DFT results

At the PBEsol level, cubic ScAu2Mg (Fm-3m, no. 225) shows an average volume per atom of 18.0 A^3/atom.
According to MACE-MPA-0 (machine-learned potential), tetragonal ZrTaB2 (P4/mmm, no. 123) has an elastic constant C44 of 99.83 GPa, a ν (Hill average) of 0.254, a polycrystalline longitudinal sound velocity of 6.605 km/s, a transverse wave speed cT in a polycrystalline solid of 3.791 km/s and a θD^el of 527.8 K.